Computed values

According to RPBE//r2SCAN+rVV10, the etch step Cl(g) → Cl (on its neighbour Si), with none of the surface's bonds parted (the first reaction of Cl• near the Ge-Si back bond of (*Si)2(*SiCl)GeCl) on Si0.5Ge0.5(100)-(2×1), with one Cl on each dimer atom (near the site: one Si atom starts bonded to Si at 2.35, Ge at 2.38, Ge at 2.40, Ge at 2.40 Å, 1.22 nm² cell) (remark: not checked against measurements; one random arrangement of the alloy; without the halogen atom's spin-orbit coupling) has an adsorption energy E_ads prior to reaction, with negative values for exothermic adsorption of -0.15 eV.